Computed values

Q: What does DFT-r2SCAN give for Pd5SnP (P4/mmm, no. 123)?
A: The avg. Bader vol. (Pd) is 16.1 Å³, the avg. Bader vol. (Sn) is 15.9 Å³ and the avg. Bader vol. (P) is 12.6 Å³.

Q: What does r2SCAN+rVV10 give for CaYRh (I4mm) (remark: metallic, and in good metals electrons carry most of the heat)?
A: The Pugh's ratio B/G is 2.30, the vl is 3.91 km/s, the sound velocity vT (shear mode) is 2.05 km/s, the Debye-averaged speed of sound is 2.29 km/s, the θD is 231 K and the κph,min is 0.51 W/(m·K).

Q: What does DFT-r2SCAN give for TaNbBeB (Amm2, no. 38)?
A: The first-neighbor distance r(Be–B) is 1.99 Å, the first-neighbor distance r(Ta–B) is 2.44 Å and the first-neighbor distance r(Nb–Be) is 2.45 Å.

Task: estimate the r2SCAN+rVV10 result for ZnIn5Se8 (F-43m, no. 216).
Answer: electronic DOS at the Fermi energy 0.20 per eV per atom

Task: estimate the r2SCAN+rVV10 result for C30H26MnN4O4S2 (P-1, no. 2).
Answer: E_form -0.1 eV/atom

Task: estimate the DFT-HSE06 result for Ca3Fe3(AsO4)4 (P2_1/c, no. 14).
Answer: calculated energy gap 3.1 eV

Task: estimate the DFT-r2SCAN result for YCuSn2 (P4/nmm, no. 129).
Answer: tin 5p occupation number per atom 2.8 and band center ε_5p − EF of occupied Sn states -2.58 eV

Task: estimate the r2SCAN+rVV10 result for Rb2LaYTe4 (P2/m).
Answer: first-neighbor distance r(Y–Te) 3.12 Å, first-neighbor distance r(La–Te) 3.22 Å and first-neighbor distance r(Rb–Te) 3.59 Å